| compound | space group | expt. | functional | remark | E_f [eV atom⁻¹] |
|---|---|---|---|---|---|
| SnSTe | #53 | - | rev-vdW-DF2 | - | -0.24 |
| HfSi | #216 | HfSi (Pnma): formation enthalpy -142.26 kJ/mol | DFT-LDA | - | 0.62 |
| TiCu2Al5 | I4/mmm | - | BEEF-vdW | - | -0.28 |
| K2Ag3Br5 | #12 | - | DFT (PBEsol) | - | -0.97 |
| TeSe | #216 | - | r2SCAN-L | - | 0.53 |
| CoTe5 | #65 | - | DFT-LDA | doubtful: it includes the strain energy of another functional's geometry | 0.11 |
| CaPb2Te3 | #164 | - | r2SCAN meta-GGA | - | -0.97 |
| CsNa2P | #160 | - | DFT-LDA | doubtful: it includes the strain energy of another functional's geometry | -0.30 |
| Sc3Hf2N4 | R-3m | - | AM05 | doubtful: it includes the strain energy of another functional's geometry | -1.99 |
| Sc4AgNi2Zn | #166 | - | r2SCAN-L | doubtful: it includes the strain energy of another functional's geometry | -0.35 |
| VMnFeGa | #215 | - | r2SCAN meta-GGA | doubtful | -0.20 |
| CdLi2SiTe4 | #121 | - | HSE06 hybrid DFT | doubtful: it includes the strain energy of another functional's geometry | -0.63 |
| ordered Mg0.6Hg0.4Te | #119 | - | DFT (PBEsol) | - | -0.54 |
| NbPt2Al | #225 | - | HSE06 hybrid DFT | doubtful: it includes the strain energy of another functional's geometry | -0.77 |
| WTa5Ag2 | #115 | - | MACE-MPA-0 (machine-learned potential) | - | 0.29 |
| Zr3In2S6 | #12 | - | AM05 | doubtful: it includes the strain energy of another functional's geometry | -1.31 |